rev-vdW-DF2 predicts that gaseous La(C5H4SiMe3)3 (C5H4SiMe3 has SMILES C[Si](C)(C)c1cc[cH-]c1) (from the crystal with space group Pbca, 8 formula units per primitive cell) has a dipole moment of 1.21 D and a mean La-C bond length of 2.838 Å. rev-vdW-DF2 gives gaseous Al3Dy(Me)12 (from the P21/c polymorph, 8 formula units per primitive cell) a dipole moment of 0.01 D, a mean Al-C bond length of 2.040 Å, a mean Dy-C bond length of 2.511 Å and a mean bridged Al-Dy distance of 3.063 Å. rev-vdW-DF2 predicts that gaseous Lu(C9H19N2)(C5Me5)2 (C9H19N2 has SMILES CCC(=NC(C)C)[N-]C(C)C) (from the crystal structure (P21/c, Z = 4, primitive cell), Y-analogue packing assumed (hypothetical)) has a dipole moment of 1.76 D, a mean Lu-N bond length of 2.295 Å and a mean Lu-C bond length of 2.636 Å. ωB97X-D3(BJ) gives gaseous IrHCpI a dipole moment of 5.60 D. ωB97X-D3(BJ) gives gaseous RuH(GeH3)(CO)4 a dipole moment of 1.78 D. ωB97X-D3(BJ) gives gaseous Mn(CH3O)Cp a dipole moment of 1.24 D. rev-vdW-DF2 gives gaseous AlC10H17N2, the monomer of Al2(C9H14N2)2(Me)2 (C9H14N2 has SMILES CC(C)(C)[N-]Cc1ccc[n-]1) (from the crystal with space group P21/c, 4 formula units per primitive cell) a dipole moment of 3.29 D. ωB97X-D3(BJ) gives gaseous MoO(Si(CH3)3(O))Br2Cl a dipole moment of 4.77 D. ωB97X-D3(BJ) gives gaseous RhH(hfac)(CH3)(CO)2 (hfac: hexafluoroacetylacetonate) a dipole moment of 2.56 D. ωB97X-D3(BJ) gives gaseous Ta(CH3CH2O)(CH3)2Cl2 a dipole moment of 5.06 D. ωB97X-D3(BJ) predicts that gaseous Ru(acac)(OOH)(CO)2 (acac: acetylacetonate) has a dipole moment of 4.86 D. ωB97M-V without VV10//ωB97X-D3(BJ) predicts that gaseous TeMe(OSiMe3) (name: methyl(trimethylsiloxo)tellurium) has a dipole moment of 1.40 D. ωB97X-D3(BJ) gives gaseous Ru(cyclo[CHCHCHCHN])(NH2) a dipole moment of 1.82 D. ωB97X-D3(BJ) predicts that gaseous Mo(OOH)Cl3 has a dipole moment of 3.09 D. rev-vdW-DF2 gives gaseous GaC12H32NOSi2, the monomer of Ga2(CH2SiMe3)4(dmae)2 (CH2SiMe3 has SMILES C[Si](C)(C)[CH2-]) (from the crystal structure (C2/c, Z = 2, primitive cell), In-analogue packing assumed (hypothetical)) a dipole moment of 5.26 D. ωB97X-D3(BJ) gives gaseous RuH(PhEt)Br (PhEt: ethylbenzene) a dipole moment of 6.29 D. ωB97X-D3(BJ) gives gaseous PtO(CH3)2(CO) a dipole moment of 4.07 D. ωB97X-D3(BJ) gives gaseous In(CH3)2F a dipole moment of 3.74 D. rev-vdW-DF2 gives gaseous Ce2(OtBu)8 (from the P21/c polymorph, 2 formula units per primitive cell) a dipole moment of 0.25 D, a lowest harmonic wavenumber of 14 cm-1, a mean Ce-O bond length of 2.221 Å and a mean bridged Ce-Ce distance of 3.832 Å. ωB97X-D3(BJ) predicts that gaseous TaH3(SiH3)Cp has a dipole moment of 4.59 D. rev-vdW-DF2 predicts that gaseous Sc(C13H28N3)3 (C13H28N3 has SMILES CC(C)N=C([N-]C(C)C)N(C(C)C)C(C)C) (from the crystal structure (P21/c, Z = 4, primitive cell), Ce-analogue packing assumed (hypothetical)) has a dipole moment of 0.93 D and a mean Sc-N bond length of 2.246 Å. ωB97X-D3(BJ) gives gaseous SiBr3NHN(CH3)2 a dipole moment of 3.38 D. ωB97X-D3(BJ) gives gaseous Ta(NH2)4Cl a dipole moment of 4.33 D. ωB97X-D3(BJ) predicts that gaseous Al(OH)2F has a dipole moment of 1.92 D. ωB97M-V without VV10//ωB97X-D3(BJ) gives gaseous Nb(O)Et3 (name: triethyloxoniobium) a dipole moment of 3.09 D. rev-vdW-DF2 predicts that gaseous Ti2(C11H17)2F6 (C11H17 has SMILES CCc1c(C)c(C)[c-](C)c1C) (from the crystal with space group P21/c, 8 formula units per primitive cell) has a dipole moment of 0.09 D, a mean Ti-F bond length of 1.929 Å, a mean Ti-C bond length of 2.368 Å and a mean bridged Ti-Ti distance of 3.328 Å. ωB97X-D3(BJ) gives gaseous RuH(C2H5)CpF(CO) (remark: a species has a lower, rearranged form) a dipole moment of 4.80 D. ωB97X-D3(BJ) gives gaseous B(OH)3 a dipole moment of 0.00 D. ωB97X-D3(BJ) predicts that gaseous Hf(SiCl3)F3 has a dipole moment of 1.00 D. ωB97X-D3(BJ) gives gaseous Ru(PH2)Cp a dipole moment of 2.13 D. ωB97X-D3(BJ) gives gaseous W(SiH3O)(SiH3)F4 a dipole moment of 4.01 D. ωB97X-D3(BJ) gives gaseous Mo(CH3CH(CH3)O)I3 a dipole moment of 3.96 D.